r2SCAN+rVV10 gives one H2 molecule in BPSG oxide with atomic ratios B/Si = 3/14 and P/Si = 2/14 (simulation cell Si28B6P4O75) (at rest in the lowest-energy site of one cell, centered 2.98 Å from the nearest atom of the pristine glass, shortest contact H–O 2.73 Å) (remark: the glass is a bond-switching model) a total Bader charge of the molecule of 0.00 e, a bond length of the molecule of 0.747 Å, a maximum atomic displacement of the glass of 0.02 Å and a distortion energy of the glass matrix of 0.00 eV.
r2SCAN+rVV10 predicts that one HF molecule in carbon-doped oxide (SiCOH) with two CH3 for every three Si (amorphous Si27C18O45H54 model) (at the transition state in the bottleneck of one simulation cell, centered 1.94 Å from the nearest atom of the unperturbed glass, shortest contact H···O 2.08 Å) (remark: the glass is a bond-switching model; one of the path's saddles is unconfirmed, so the barrier may be too low; a lower path may be missing) has a total Bader charge of the molecule of -0.04 e, a bond length of the molecule of 0.938 Å, a maximum atomic displacement of the glass of 0.57 Å and a distortion energy of the glass matrix of 0.10 eV.
r2SCAN+rVV10 gives one HCl molecule in organosilicate glass (SiCOH) with one methyl group to each Si (modelled as Si22C22O33H66) (at one cell's lowest site, centred 2.69 Å from the nearest atom of the undisturbed glass, closest contact H to O 1.84 Å, at rest) (remark: the glass is a bond-switching model) a total Bader charge of the molecule of -0.01 e, a bond length of the molecule of 1.305 Å, a maximum atomic displacement of the glass of 0.27 Å and a distortion energy of the glass matrix of 0.05 eV.
r2SCAN+rVV10 gives one CO molecule in hydrogenated amorphous silicon carbonitride (SiCN:H) with 39% H (modelled as Si36N22C28H54) (at one cell's lowest site, centred 2.4 Å from the nearest atom of the undisturbed glass, closest contact C to H 2.45 Å, at rest) (remark: the glass is a bond-switching model; for the intact gas, which may also react with the glass) a total Bader charge of the molecule of -0.04 e, a bond length of the molecule of 1.138 Å, a maximum atomic displacement of the glass of 0.35 Å and a distortion energy of the glass matrix of 0.03 eV.
r2SCAN+rVV10 predicts that one H2O molecule in a-SiOₓ (x = 1.75, Si40O70 model) (at rest in the lowest-energy site of one cell, centered 2.71 Å from the nearest atom of the pristine glass, shortest contact H–O 1.90 Å) (remark: the glass is a bond-switching model) has a total Bader charge of the molecule of 0.00 e, a maximum intramolecular bond length d_max of 0.973 Å, a maximum atomic displacement of the glass of 0.12 Å and a distortion energy of the glass matrix of 0.08 eV.
r2SCAN+rVV10 gives one H2 molecule in amorphous MgSiO3 (at one cell's bottleneck, in a ring of 4 Mg, 1 Si and 5 O atoms, centred 1.81 Å from the nearest atom of the undisturbed glass, closest contact H to O 1.87 Å, at the transition state) (remark: a learned potential made the glass; bonds of the glass change; counted from a lower form of the glass) a total Bader charge of the molecule of -0.07 e, a bond length of the molecule of 0.750 Å, a maximum atomic displacement of the glass of 0.99 Å and a distortion energy of the glass matrix of 0.38 eV.
r2SCAN+rVV10 gives one CO2 molecule in Si4O5N2 (amorphous) (at rest in the lowest-energy site of one cell, centered 2.58 Å from the nearest atom of the pristine glass, shortest contact C–O 2.68 Å) (remark: a learned potential made the glass; for the intact gas, which may also react with the glass) a total Bader charge of the molecule of -0.03 e, a maximum intramolecular bond length d_max of 1.169 Å, a maximum atomic displacement of the glass of 0.10 Å and a distortion energy of the glass matrix of 0.04 eV.
r2SCAN+rVV10 gives one CO2 molecule in SiCO glass without hydrogen (carbon content 9 at.%, represented by Si42C10O64) (at rest in the lowest-energy site of one cell, centered 2.86 Å from the nearest atom of the pristine glass, shortest contact C–O 2.86 Å) (remark: the glass is a bond-switching model; for the intact gas, which may also react with the glass) a total Bader charge of the molecule of -0.01 e, a maximum intramolecular bond length d_max of 1.170 Å, a maximum atomic displacement of the glass of 0.02 Å and a distortion energy of the glass matrix of 0.01 eV.
r2SCAN+rVV10 gives one Cl2 molecule in phosphosilicate glass with one P to eight Si (modelled as Si32P4O74) (at one cell's lowest site, centred 3.14 Å from the nearest atom of the undisturbed glass, closest contact Cl to O 2.94 Å, at rest) (remark: the glass is a bond-switching model) a total Bader charge of the molecule of -0.01 e, a bond length of the molecule of 1.983 Å, a maximum atomic displacement of the glass of 0.20 Å and a distortion energy of the glass matrix of 0.06 eV.
r2SCAN+rVV10 gives one CH4 molecule in amorphous organosilicate dielectric (SiCOH) with a CH2 bridge fraction of 0.25 (model composition Si32C16O48H32) (TS, bottleneck of a single cell, ring of 8 Si + 2 C + 6 O, center 1.49 Å from nearest unperturbed host atom, min. contact H–H 2.07 Å) (remark: the glass is a bond-switching model) a total Bader charge of the molecule of 0.00 e, a maximum intramolecular bond length d_max of 1.089 Å, a maximum atomic displacement of the glass of 1.38 Å and a distortion energy of the glass matrix of 0.56 eV.
r2SCAN+rVV10 gives one CH4 molecule in hydrogenated a-C containing 36 atom % H (C96H54 supercell) (static structure, most stable location in one simulation box, center-to-nearest-atom distance in undisturbed glass: 2.8 Å, shortest H···H contact: 2.33 Å) (remark: the glass is a bond-switching model) a total Bader charge of the molecule of -0.02 e, a maximum intramolecular bond length d_max of 1.095 Å, a maximum atomic displacement of the glass of 0.01 Å and a distortion energy of the glass matrix of 0.00 eV.
r2SCAN+rVV10 gives one triplet O2 molecule in normal-density SiO2 continuous random network generated by bond switching (static structure, most stable location in one simulation box, center-to-nearest-atom distance in undisturbed glass: 2.81 Å, shortest O···O contact: 2.87 Å) (remark: the glass is a bond-switching model; the search can miss sites where the gas takes an electron or reacts; a structure isn't fully relaxed) a total Bader charge of the molecule of -0.02 e, a guest-to-free-molecule spin moment ratio of 0.99, a bond length of the molecule of 1.222 Å, a maximum atomic displacement of the glass of 0.06 Å and a distortion energy of the glass matrix of 0.01 eV.
r2SCAN+rVV10 predicts that one triplet O2 molecule in amorphous SiOCN with 11 at.% H (Si40O40N18C10H14 model) (at one cell's bottleneck, in a ring of 10 Si, 4 C and 6 O atoms, centred 1.34 Å from the nearest atom of the undisturbed glass, closest contact O to H 2.14 Å, at the transition state) (remark: the glass is a bond-switching model; the search can miss sites where the gas takes an electron or reacts; the barrier is only a lower bound for its path) has a total Bader charge of the molecule of -0.05 e, a guest-to-free-molecule spin moment ratio of 0.98, a bond length of the molecule of 1.226 Å, a maximum atomic displacement of the glass of 1.21 Å and a distortion energy of the glass matrix of 0.37 eV.
r2SCAN+rVV10 gives one H2O molecule in ZrO2 (amorphous) (at rest in the lowest-energy site of one cell, centered 1.54 Å from the nearest atom of the pristine glass, shortest contact H–O 1.49 Å) (remark: a learned potential made the glass; bonds of the glass change; for the intact gas, which may also react with the glass) a total Bader charge of the molecule of -0.03 e, a maximum intramolecular bond length d_max of 1.029 Å, a maximum atomic displacement of the glass of 0.97 Å and a distortion energy of the glass matrix of 1.07 eV.
r2SCAN+rVV10 gives one H2 molecule in Al2SiO5 (amorphous) (transition state, bottleneck of one cell, ring atoms: 3 Al, 3 Si and 6 O, center to nearest atom of unperturbed glass: 1.82 Å, shortest contact: 2.24 Å for H–O) (remark: a learned potential made the glass; bonds of the glass change) a total Bader charge of the molecule of -0.01 e, a bond length of the molecule of 0.737 Å, a maximum atomic displacement of the glass of 0.49 Å and a distortion energy of the glass matrix of 0.41 eV.
r2SCAN+rVV10 gives one NH3 molecule in amorphous SiC:H dielectric whose H atomic fraction is 42% (represented by Si40C44H60) (transition-state geometry, bottleneck of one simulation cell, centered 1.63 Å from the nearest atom of the unperturbed host, shortest guest–host contact 1.65 Å (H···H)) (remark: the glass is a bond-switching model; a lower path may be missing) a total Bader charge of the molecule of 0.01 e, a maximum intramolecular bond length d_max of 1.018 Å, a maximum atomic displacement of the glass of 1.00 Å and a distortion energy of the glass matrix of 0.37 eV.
r2SCAN+rVV10 gives one NO molecule in amorphous SiN:H containing 20 at.% hydrogen (modeled as Si44N62H26) (at one cell's bottleneck, in a ring of 8 Si and 8 N atoms, centred 1.18 Å from the nearest atom of the undisturbed glass, closest contact N to N 1.94 Å, at the transition state) (remark: the glass is a bond-switching model; the search can miss sites where the gas takes an electron or reacts; for the intact gas, which may also react with the glass; the gas is partly an ion, which semilocal DFT favours) a total Bader charge of the molecule of -0.35 e, a guest-to-free-molecule spin moment ratio of 0.94, a bond length of the molecule of 1.202 Å, a maximum atomic displacement of the glass of 1.09 Å and a distortion energy of the glass matrix of 0.57 eV.
r2SCAN+rVV10 gives one triplet O2 molecule in amorphous SiO2 with one OH group per six Si atoms (Si36O75H6 model) (at one cell's bottleneck, in a ring of 11 Si and 11 O atoms, centred 1.69 Å from the nearest atom of the undisturbed glass, closest contact O to O 2.45 Å, at the transition state) (remark: the glass is a bond-switching model; the search can miss sites where the gas takes an electron or reacts) a total Bader charge of the molecule of -0.03 e, a guest-to-free-molecule spin moment ratio of 0.98, a bond length of the molecule of 1.224 Å, a maximum atomic displacement of the glass of 1.80 Å, a distortion energy of the glass matrix of 0.49 eV and a deformation energy E_def remaining after guest removal of 0.03 eV.
r2SCAN+rVV10 predicts that one H2 molecule in amorphous Nb2O5 (at one cell's bottleneck, in a ring of 6 Nb and 6 O atoms, centred 2.01 Å from the nearest atom of the undisturbed glass, closest contact H to O 2.27 Å, at the transition state) (remark: a learned potential made the glass; bonds of the glass change) has a total Bader charge of the molecule of 0.00 e, a bond length of the molecule of 0.743 Å, a maximum atomic displacement of the glass of 0.62 Å and a distortion energy of the glass matrix of 0.13 eV.
r2SCAN+rVV10 predicts that one N2 molecule in a-SiCN:H with 21 at.% H (modeled as Si46N32C26H28) (at rest in the lowest-energy site of one cell, centered 2.18 Å from the nearest atom of the pristine glass, shortest contact N–H 2.21 Å) (remark: the glass is a bond-switching model; for the intact gas, which may also react with the glass) has a total Bader charge of the molecule of -0.08 e, a bond length of the molecule of 1.115 Å, a maximum atomic displacement of the glass of 0.21 Å and a distortion energy of the glass matrix of 0.05 eV.
r2SCAN+rVV10 predicts that one H2O molecule in silicon (amorphous, hydrogenated, 10 at.% H, cell formula H12Si108) (at one cell's bottleneck, in a ring of 16 Si atoms, centred 1.42 Å from the nearest atom of the undisturbed glass, closest contact H to H 1.39 Å, at the transition state) (remark: a learned potential made the glass; for the intact gas, which may also react with the glass; one of the path's saddles is unconfirmed, so the barrier may be too low) has a total Bader charge of the molecule of -0.09 e, a maximum intramolecular bond length d_max of 0.975 Å, a maximum atomic displacement of the glass of 0.86 Å and a distortion energy of the glass matrix of 0.78 eV.
r2SCAN+rVV10 gives one HF molecule in fluorosilicate glass (SiOF) with 7% F (modelled as Si36F8O68) (at one cell's bottleneck, centred 2.65 Å from the nearest atom of the undisturbed glass, closest contact H to O 2.19 Å, at the transition state) (remark: the glass is a bond-switching model; the gas only turns or shifts at the saddle) a total Bader charge of the molecule of -0.03 e, a bond length of the molecule of 0.937 Å, a maximum atomic displacement of the glass of 0.15 Å and a distortion energy of the glass matrix of 0.07 eV.
r2SCAN+rVV10 predicts that one N2 molecule in organosilicate glass (SiCOH) with one methyl group to three Si (modelled as Si30C10O55H30) (at one cell's bottleneck, centred 1.79 Å from the nearest atom of the undisturbed glass, closest contact N to H 2.48 Å, at the transition state) (remark: the glass is a bond-switching model; what the saddle joins is unconfirmed; the top is approximate, as no saddle converged) has a total Bader charge of the molecule of -0.01 e, a bond length of the molecule of 1.112 Å, a maximum atomic displacement of the glass of 1.57 Å and a distortion energy of the glass matrix of 0.11 eV.
r2SCAN+rVV10 gives one H2 molecule in Si2N2O (amorphous) (at rest in the lowest-energy site of one cell, centered 2.44 Å from the nearest atom of the pristine glass, shortest contact H–O 2.21 Å) (remark: a learned potential made the glass) a total Bader charge of the molecule of -0.01 e, a bond length of the molecule of 0.748 Å, a maximum atomic displacement of the glass of 0.12 Å and a distortion energy of the glass matrix of 0.02 eV.